DFT results

| Compound | Symmetry | Method | Result | expt. |
|---|---|---|---|---|
| TlCs₂IF₂ | P4/mmm, tetragonal | HSE06 | calculated direct gap Eg^dir 2.78 eV; calculated band gap including spin-orbit coupling 2.56 eV; calculated direct band gap with SOC 2.56 eV | - |
| AlMg₃Sb₃ | Pnma, orthorhombic | r2SCAN | energy separation between the two highest valence bands 0.04 eV | - |
| Ta4GeSi | P4/mcc | r2SCAN | average imaginary part of the interband relative permittivity (800–2500 nm) 33 | - |
| AlZn₂IrLa | Imm2, orthorhombic | r2SCAN | mean atomic volume 19.3 Å^3/atom | - |
| In₂Mg₃Se₆ | R3, rhombohedral | r2SCAN with spin–orbit coupling | valence-band spin splitting Δv 0.00 meV; spin-splitting parameter α of the valence band 0.05 eV Å; spin splitting of the conduction band 0.00 meV | - |
| KBrF₂ | R3̄m, rhombohedral | r2SCAN with spin–orbit coupling | valence-band spin splitting Δv 0.00 meV; spin-splitting parameter α of the valence band 0.00 eV Å; spin splitting of the conduction band 0.00 meV; conduction band spin splitting parameter αc 0.00 eV Å | - |
| TlPO3 | P21/c | r2SCAN shifted to the HSE06 gap | lowest photon energy with direct absorption coefficient α_dir ≥ 1 μm⁻¹ 5.51 eV; calculated absorption onset relative to the band gap 0.47 eV; lowest photon energy with direct absorption coefficient α_dir ≥ 10 μm⁻¹ 5.75 eV; α_dir(589 nm) 0.00 per μm; ideal solar conversion efficiency of a 0.5 micron thick PV cell without phonon-assisted absorption 0.0 % | - |
| CeZrV2O6 | R3 | HSE06 | largest sphere-integrated V moment magnitude 2.15 μ_B; largest sphere-integrated Ce moment magnitude 0.94 μ_B | - |
| Cs₂SbBr₅ | I4mm, tetragonal | r2SCAN+rVV10 shifted to the HSE06 gap | refractive index extrapolated to infinite wavelength 1.93; high-frequency dielectric constant ε∞ 3.72; real part of the complex refractive index at 589 nm 2.01; long-wavelength Δn 0.164; birefringence Δn at 589 nm 0.210; Abbe's number 15 | - |
| ZrCs₂Sb₂ | Ibam, orthorhombic | HSE06 | calculated energy band gap 0.79 eV | - |
| arsenopyrite-type RuSbS | - | r2SCAN | energy separation between the two highest valence bands 0.00 eV | - |
| Rh₂CoZr₃ | Cmmm, orthorhombic | r2SCAN | electronic density of states at the Fermi level N(EF) 0.64 per eV per atom | - |
| arsenic(III) selenide (As₂Se₃) | R3̄m, rhombohedral | r2SCAN+rVV10 shifted to the HSE06 gap | real part of the refractive index at 589 nm with the electric field perpendicular to c 6.14; refractive index along the c axis at 589 nm 6.15 | As2Se3 (amorphous): refractive index = 2.9 (at 1060 nm, 298 K); As2Se3 (phase not stated): refractive index = 2.9 (single crystal, at 20000 nm, along c) |
| ordered BaMg₀.₅Zn₀.₅ | Fm3̄m, cubic | r2SCAN | C_abs/V of a small sphere in water (400–700 nm) 32 μm²/μm³; C_abs/V of a small sphere in water (700–1350 nm) 9.8 μm²/μm³ | - |
| Al₁₂FeHf₃ | P4/mmm, tetragonal | r2SCAN | n(Hf 5d) per atom summed over filled states 3.6; band center ε_5d − EF of occupied Hf states -2.86 eV; n(Fe 3d) per atom summed over filled states 7.0; band center ε_3d − EF of occupied Fe states -2.30 eV; n(Al 3p) per atom summed over filled states 2.1; band center ε_3p − EF of occupied Al states -4.31 eV | - |
| Sn₃Bi₂S₈ | C2/m, monoclinic | r2SCAN+rVV10 | n(S 3p) per atom summed over filled states 4.6; occupied S 3p band centre relative to the VBM -3.16 eV | - |